DFT results

| Crystal | Symmetry | Case | Method | Remark | Result |
|---|---|---|---|---|---|
| Ga2AlNAs2 | P3m1 | - | DFT (LDA) | - | density of states within about 0.2 eV of the Fermi level 0.096 states/eV per atom |
| Cs2TiSe3 | Cmcm | - | DFT (PBEsol) | - | lowest optical phonon at the zone centre (negative if imaginary) 32.21 cm⁻¹ |
| In4C2SSe | I-4 | - | mBJ | - | hole mass (harmonic mean over directions) 0.278 m_e |
| LiSrAs | P-6m2 | - | DFT (PBEsol) | - | elastic Debye temperature 309.0 K |
| Ge2SeTe | R3m | +3% (0001) biaxial strain | r²SCAN+rVV10 | - | volume 27.5 Å³/atom |
| InGa2AsSb2 | I-4m2 | - | DFT (PBEsol) | - | formation energy -0.12 eV/atom |
| Li2SrOsO6 | Fm-3m | - | MACE-MPA-0 (machine-learned potential) | without LO-TO splitting | highest zone-center phonon frequency 882 cm-1 |
| NbTa2Mo | F-43m | in the unit cell of NbW2Mo | rSCAN | - | density of states within about 0.2 eV of the Fermi level 0.969 states/eV per atom |